At the evGW0@r2SCAN level, tetragonal lithium strontium bismuth antimonide (Li4Sr4Bi3Sb) (I4mm) (uniaxial [100] strain of +1.5%) shows a theoretical E_g (direct) of 1.398 eV.

At the evGW0@PBEsol level, palmierite-type strontium orthovanadate shows a theoretical E_g (direct) of 6.914 eV. In experiments on it, the optical gap is 3.85 eV (rhombohedral, fundamental absorption boundary, optical absorption).